MgIn2F4 [C2/c]
functional: DFT-r2SCAN
valence-band separation E$_{v1}$ − E$_{v2}$: 1.95 eV

Cs$_2$RbScF$_6$ [Fm-3m]
functional: DFT-r2SCAN
valence-band separation E$_{v1}$ − E$_{v2}$: 0.00 eV

CsRbGeO$_2$Se [C2/m]
functional: r2SCAN+rVV10
valence-band separation E$_{v1}$ − E$_{v2}$: 0.01 eV

NaPtAlO$_4$ [Imma]
functional: DFT-r2SCAN
valence-band separation E$_{v1}$ − E$_{v2}$: 0.02 eV

RbAcSnS$_4$ [P2$_1$/m]
functional: r2SCAN+rVV10
valence-band separation E$_{v1}$ − E$_{v2}$: 0.22 eV

PrSmO$_2$Cl$_2$ [P4mm]
functional: DFT-r2SCAN
valence-band separation E$_{v1}$ − E$_{v2}$: 0.00 eV

LuOF [P21/c]
functional: DFT-r2SCAN
valence-band separation E$_{v1}$ − E$_{v2}$: 0.00 eV

Cs$_2$SiSe$_2$S [C2/m]
functional: r2SCAN+rVV10
valence-band separation E$_{v1}$ − E$_{v2}$: 0.00 eV

HfHTeBr [R3m]
functional: r2SCAN+rVV10
valence-band separation E$_{v1}$ − E$_{v2}$: 0.12 eV

Cs$_2$SBr$_4$ [I4/mmm]
functional: r2SCAN+rVV10
valence-band separation E$_{v1}$ − E$_{v2}$: 0.50 eV

C$_8$H$_{12}$CdN$_{10}$O$_2$ [Cc]
functional: r2SCAN+rVV10
valence-band separation E$_{v1}$ − E$_{v2}$: 0.00 eV

C$_{10}$H$_{21}$Br$_2$N$_3$ [P2$_1$]
functional: r2SCAN+rVV10
valence-band separation E$_{v1}$ − E$_{v2}$: 0.00 eV

Y$_2$Ag$_2$Te$_3$S [Cm]
functional: r2SCAN+rVV10
valence-band separation E$_{v1}$ − E$_{v2}$: 0.56 eV

KLiZrSe3 [P21/m]
functional: r2SCAN+rVV10
valence-band separation E$_{v1}$ − E$_{v2}$: 0.00 eV

Rb$_2$CdI$_2$Cl$_2$ [Ama2]
functional: r2SCAN+rVV10
valence-band separation E$_{v1}$ − E$_{v2}$: 0.00 eV

defect chalcopyrite CdAl$_2$Te$_4$
functional: r2SCAN+rVV10
valence-band separation E$_{v1}$ − E$_{v2}$: 0.00 eV